{"formula": "inverse perovskite Ba3PbO", "sg": "Pm-3m", "xc": "HSE06", "HSE06 band gap [eV]": 0.00}